Computed values

* magnesium scandium sulfide thiospinel, started as Fd-3m: DFT-PBEsol (remark: without LO-TO splitting) highest zone-center phonon frequency 363 cm-1
* ordered Ga0.25Al0.75N [#12], +2% biaxial strain in the (001) plane: AM05 mean electron effective mass 0.32 m_e